Simulation summary

According to r2SCAN+rVV10, MgGaF5 (C2221) has a shear modulus of 49 GPa and a Young's modulus of 126 GPa.
According to AFQMC on cohesion (with the RPA's size correction), CdGa$_{2}$SiAs$_{4}$ (I$\bar{4}$2m, No. 121) has a cohesive energy by AFQMC of 3.241 eV per atom and a share of the cohesive energy that comes from correlation of 51 %.
According to DFT-r2SCAN, K2NiF4-type Ba$_{2}$ZrO$_{4}$ has an energy of formation of -3.35 eV/atom.
According to r2SCAN+rVV10, Al$_{4}$As$_{3}$P (P$\bar{4}$3m, No. 215) has a shear modulus of 46 GPa and a Young's modulus of 116 GPa.